Computed values

At the PBEsol ΔSCF on r²SCAN+rVV10 geometries level, a surface Ir atom (bonded to 9 Ir, and to 2 C of the adsorbate; 0.2 Å above the adsorbate-free surface's top heavy atom) beside intact adsorbed (1,3-cyclohexadiene)(methylcyclopentadienyl)iridium on adsorbate-free Ir(111) (coverage 0.98 per nm²) (remark: its lab check passed, but had no case like this; partly dissociated, with a bond stretched by over 18%) shows a core-level Ir 4f7/2 binding energy (from the Fermi level, calibrated to one measured line) of 60.65 eV and a core-level Ir 4f7/2 binding-energy shift (relative to the substrate's own line) of -0.16 eV.